Simulation summary

Formula  Symmetry  System  Functional  Conduction-electron plasma energy [eV]
orthorhombic Na2InSn  Pmmm, No. 47  wavelength: 633, thickness: 10  PBEsol, from the optical spectrum  7.49
trigonal YScSe2  P-3m1, No. 164  wavelength: 633, thickness: 10  PBEsol, from the optical spectrum  3.66
rhombohedral ScZrN2  R-3m, No. 166  -  r2SCAN, from the optical spectrum  6.55
tetragonal Ca2GeAsN2  P4mm, No. 99  wavelength: 633, thickness: 20  r2SCAN, from the optical spectrum  4.95
trigonal Na2AuC6  P-3m1, No. 164  wavelength: 633, thickness: 10  PBE, from the optical spectrum  4.02
orthorhombic MgCoB  Pnma, No. 62  -  r2SCAN, from the optical spectrum  1.57
tetragonal MgHgCd  I4mm, No. 107  -  r2SCAN, from the optical spectrum  6.94
orthorhombic KCaRh4As4  Cmmm, No. 65  -  r2SCAN, from the optical spectrum  3.54